{"compound": "P3̄m1 MgAl₂C₂ (0001) covered by I4₁md NbP (101)", "method": "r2SCAN+rVV10", "d_min (film–substrate) [angstrom]": 2.00, "interface dipole [eV]": 1.21}
{"compound": "Fm-3m PrH2(111) on Fm-3m AgCl(111)", "method": "r2SCAN+rVV10", "d_min (film–substrate) [angstrom]": 1.85, "interface dipole [eV]": -1.47}